With r2SCAN+rVV10, we obtain for one Ca atom on free-standing pristine monolayer 1H-MoSe2 (where it lands, in a periodic sheet of 81 atoms) (remark: the spin state depends on the k-mesh) an absolute HOMO level on the vacuum scale, atom side of -3.67 eV and a lowest unoccupied level relative to vacuum on the atom side of -3.59 eV.
Calculations on one Y atom on free-standing monolayer 1T-PtSe2 with two Se vacancies, one in each face and as close as they can be (where it lands, in a periodic sheet of 46 atoms) with HSE06+rVV10 on r2SCAN+rVV10 geometries yield an absolute HOMO level on the vacuum scale, atom side of -5.22 eV and a lowest unoccupied level relative to vacuum on the atom side of -4.45 eV.
With HSE06+rVV10 on r2SCAN+rVV10 geometries, we obtain for one Hf atom on free-standing monolayer 1H-MoS2 with O in place of both S atoms of one column (where it lands, in a periodic sheet of 81 atoms) an absolute HOMO level on the vacuum scale, atom side of -5.72 eV and a lowest unoccupied level relative to vacuum on the atom side of -4.01 eV.
Calculations on one scandium atom on an unsupported 1H-phase MoTe$_{2}$ monolayer with one tellurium vacancy on the upper side (where it lands from above, in a periodic sheet of 62 atoms) with HSE06+rVV10 on r2SCAN+rVV10 geometries yield an absolute HOMO level on the vacuum scale, atom side of -4.88 eV and a lowest unoccupied level relative to vacuum on the atom side of -3.93 eV.
With r2SCAN+rVV10, we obtain for one cadmium atom on free-standing monolayer 1H-WSe$_{2}$ with a vacancy of one tungsten and all its six selenium neighbours (where it lands, in a periodic sheet of 74 atoms) an absolute HOMO level on the vacuum scale, atom side of -5.26 eV and a lowest unoccupied level relative to vacuum on the atom side of -5.06 eV.